DFT results

AM05 gives titanium niobium germanide (Ti2NbGe6) in C222, #21 a ΔHf of -0.5 eV/atom.
PET-MAD-S 1.6+D3(BJ) (machine-learned potential) gives beryllium zinc lead nitride (BeZnPb2N4) in I-4, #82 a ΔHf of 0.2 eV/atom.
PBEsol+D3(BJ) predicts that zinc cadmium gallium oxide (ZnCdGa4O8) in F-43m, #216 (remark: doubtful: it includes the strain energy of another functional's geometry) has a ΔHf of -1.8 eV/atom.
PET-OMat-S (machine-learned potential) gives silver cadmium vanadium telluride (Ag2CdVTe4) in I-42m, #121 a ΔHf of -0.2 eV/atom.
MS-PBEl gives Mg2PbSe4 in I-42m a ΔHf of -0.7 eV/atom.
r2SCAN+SOC predicts that intermetallic TaNbBi2 in Pmm2, #25 has a ΔHf of 0.4 eV/atom.
DFT-PBEsol predicts that PdAlTe4 in C2/m has a ΔHf of -0.3 eV/atom.
PET-OMAD-S (machine-learned potential) predicts that intermetallic TiAu2Sn in P4/mmm, #123 has a ΔHf of -0.3 eV/atom.
DFT (r2SCAN) predicts that intermetallic BaSrPd2Al4 in Amm2, #38 has a ΔHf of -0.6 eV/atom.
DFT (LDA) predicts that BP in R-3m, #166 has a ΔHf of -0.4 eV/atom. When BP (cubic, F-43m) is measured, the formation enthalpy is -29 kcal/mol (295 K, from violet phosphorus).
DFT-PBEsol gives VHfCN in P4/nmm, #129 (remark: doubtful) a ΔHf of -1.2 eV/atom.
DFT (r2SCAN) predicts that intermetallic LaScNiCu in Amm2, #38 has a ΔHf of -0.2 eV/atom.
hybrid DFT (HSE06) gives 2H-YCuO2 a ΔHf of -2.6 eV/atom.
AM05 predicts that Cu2CdHfSe2Te2 in Fmm2, #42 (remark: doubtful: it includes the strain energy of another functional's geometry) has a ΔHf of -0.4 eV/atom.
r2SCAN+D3(BJ)-ATM predicts that Lu3ScSe3O4 in Amm2, #38 (remark: doubtful: it includes the strain energy of another functional's geometry) has a ΔHf of -3.0 eV/atom.
PET-OMat-S (machine-learned potential) predicts that intermetallic AgIr2Cu in P4/mmm, #123 has a ΔHf of 0.4 eV/atom.